Simulation summary

compound	space group	theory	result
Mg<sub>14</sub>GaSn	P4/mmm	r2SCAN	imaginary part of the dielectric constant due to interband transitions at 0.5 eV 104; imaginary part of the dielectric constant due to interband transitions at 0.75 eV 83; imaginary part of the dielectric constant due to interband transitions at 1 eV 58; imaginary part of the dielectric constant due to interband transitions at 1.25 eV 40; imaginary part of the dielectric constant due to interband transitions at 1.5 eV 29; imaginary part of the dielectric constant due to interband transitions at 2 eV 14
Y5Rh4In	P4/mmm	r2SCAN	imaginary part of the dielectric constant due to interband transitions at 0.5 eV 77; imaginary part of the dielectric constant due to interband transitions at 0.75 eV 38; imaginary part of the dielectric constant due to interband transitions at 1 eV 29; imaginary part of the dielectric constant due to interband transitions at 1.25 eV 21; imaginary part of the dielectric constant due to interband transitions at 1.5 eV 17; imaginary part of the dielectric constant due to interband transitions at 2 eV 11
tetragonal Cu2TbSi2	I4/mmm	r2SCAN	imaginary part of the dielectric constant due to interband transitions at 3 eV 15; imaginary part of the dielectric constant due to interband transitions at 5 eV 9.9
Ca<sub>2</sub>ZnGa<sub>6</sub>	C2/m	r2SCAN	imaginary part of the dielectric constant due to interband transitions at 0.5 eV 69; imaginary part of the dielectric constant due to interband transitions at 0.75 eV 68; imaginary part of the dielectric constant due to interband transitions at 1 eV 53; imaginary part of the dielectric constant due to interband transitions at 1.25 eV 38; imaginary part of the dielectric constant due to interband transitions at 1.5 eV 34; imaginary part of the dielectric constant due to interband transitions at 2 eV 27
SrMg2In2	P4/nmm	r2SCAN	imaginary part of the dielectric constant due to interband transitions at 0.5 eV 63; imaginary part of the dielectric constant due to interband transitions at 0.75 eV 23; imaginary part of the dielectric constant due to interband transitions at 1 eV 21; imaginary part of the dielectric constant due to interband transitions at 1.25 eV 19; imaginary part of the dielectric constant due to interband transitions at 1.5 eV 12; imaginary part of the dielectric constant due to interband transitions at 2 eV 15
Ca<sub>3</sub>LaPt<sub>2</sub>	Pmc2<sub>1</sub>	r2SCAN	imaginary part of the dielectric constant due to interband transitions at 0.5 eV 72; imaginary part of the dielectric constant due to interband transitions at 0.75 eV 44; imaginary part of the dielectric constant due to interband transitions at 1 eV 34; imaginary part of the dielectric constant due to interband transitions at 1.25 eV 25; imaginary part of the dielectric constant due to interband transitions at 1.5 eV 21; imaginary part of the dielectric constant due to interband transitions at 2 eV 12
Y2RuGa4Ge2	I4/mmm	r2SCAN	imaginary part of the dielectric constant due to interband transitions at 0.5 eV 36; imaginary part of the dielectric constant due to interband transitions at 0.75 eV 36; imaginary part of the dielectric constant due to interband transitions at 1 eV 23; imaginary part of the dielectric constant due to interband transitions at 1.25 eV 20; imaginary part of the dielectric constant due to interband transitions at 1.5 eV 21; imaginary part of the dielectric constant due to interband transitions at 2 eV 18
Sc<sub>6</sub>CuSb<sub>2</sub>	P-62m	r2SCAN	imaginary part of the dielectric constant due to interband transitions at 0.5 eV 25; imaginary part of the dielectric constant due to interband transitions at 0.75 eV 22; imaginary part of the dielectric constant due to interband transitions at 1 eV 25; imaginary part of the dielectric constant due to interband transitions at 1.25 eV 26; imaginary part of the dielectric constant due to interband transitions at 1.5 eV 20; imaginary part of the dielectric constant due to interband transitions at 2 eV 12
LaYPtGa	Amm2	r2SCAN	imaginary part of the dielectric constant due to interband transitions at 0.5 eV 62; imaginary part of the dielectric constant due to interband transitions at 0.75 eV 48; imaginary part of the dielectric constant due to interband transitions at 1 eV 38; imaginary part of the dielectric constant due to interband transitions at 1.25 eV 31; imaginary part of the dielectric constant due to interband transitions at 1.5 eV 20; imaginary part of the dielectric constant due to interband transitions at 2 eV 15
Y<sub>3</sub>Ru<sub>2</sub>Pd	P4/mmm	r2SCAN	imaginary part of the dielectric constant due to interband transitions at 3 eV 10; imaginary part of the dielectric constant due to interband transitions at 5 eV 9.0
Mg4Ir3Cu	I4/mmm	r2SCAN	imaginary part of the dielectric constant due to interband transitions at 0.5 eV 73; imaginary part of the dielectric constant due to interband transitions at 0.75 eV 59; imaginary part of the dielectric constant due to interband transitions at 1 eV 34; imaginary part of the dielectric constant due to interband transitions at 1.25 eV 28; imaginary part of the dielectric constant due to interband transitions at 1.5 eV 25; imaginary part of the dielectric constant due to interband transitions at 2 eV 14
TiRu<sub>3</sub>P<sub>2</sub>	Pmc2<sub>1</sub>	r2SCAN	imaginary part of the dielectric constant due to interband transitions at 0.5 eV 24; imaginary part of the dielectric constant due to interband transitions at 0.75 eV 27; imaginary part of the dielectric constant due to interband transitions at 1 eV 23; imaginary part of the dielectric constant due to interband transitions at 1.25 eV 31; imaginary part of the dielectric constant due to interband transitions at 1.5 eV 38; imaginary part of the dielectric constant due to interband transitions at 2 eV 34
NdHg2	P6/mmm	r2SCAN	imaginary part of the dielectric constant due to interband transitions at 3 eV 16; imaginary part of the dielectric constant due to interband transitions at 5 eV 5.9
CsBaHg<sub>4</sub>	P6/mmm	r2SCAN	imaginary part of the dielectric constant due to interband transitions at 0.5 eV 40; imaginary part of the dielectric constant due to interband transitions at 0.75 eV 15; imaginary part of the dielectric constant due to interband transitions at 1 eV 13; imaginary part of the dielectric constant due to interband transitions at 1.25 eV 11; imaginary part of the dielectric constant due to interband transitions at 1.5 eV 8.6; imaginary part of the dielectric constant due to interband transitions at 2 eV 13
Ba<sub>2</sub>SrAu<sub>3</sub>	P-3m1	r2SCAN	imaginary part of the dielectric constant due to interband transitions at 3 eV 3.1; imaginary part of the dielectric constant due to interband transitions at 5 eV 5.6
Mg4Ir7Si6	Im-3m	r2SCAN	imaginary part of the dielectric constant due to interband transitions at 0.5 eV 46; imaginary part of the dielectric constant due to interband transitions at 0.75 eV 24; imaginary part of the dielectric constant due to interband transitions at 1 eV 18; imaginary part of the dielectric constant due to interband transitions at 1.25 eV 13; imaginary part of the dielectric constant due to interband transitions at 1.5 eV 12; imaginary part of the dielectric constant due to interband transitions at 2 eV 13